{"compound": "gas-phase reaction Ta(NtBu)(OiPr)3 → Ta(NtBu)(OiPr)2 + OiPr", "method": "PBE0-D3(BJ)", "Ta-O internuclear distance to the outgoing ligand in the undissociated reactant [Å]": 1.894, "total Wiberg-Mayer bond order to the leaving ligand": 0.94, "k_rel (relaxed force constant) of the bond undergoing dissociation [N/m]": 394, "QTAIM charge of the leaving ligand in the reactant [e]": -0.61, "De to unrelaxed fragments [kJ mol⁻¹]": 504}
{"compound": "gas-phase reaction TaF4(OiPr) → TaF4 + OiPr", "method": "PBE0-D3(BJ)", "Ta-O internuclear distance to the outgoing ligand in the undissociated reactant [Å]": 1.812, "total Wiberg-Mayer bond order to the leaving ligand": 1.19, "k_rel (relaxed force constant) of the bond undergoing dissociation [N/m]": 515, "QTAIM charge of the leaving ligand in the reactant [e]": -0.48, "De to unrelaxed fragments [kJ mol⁻¹]": 525}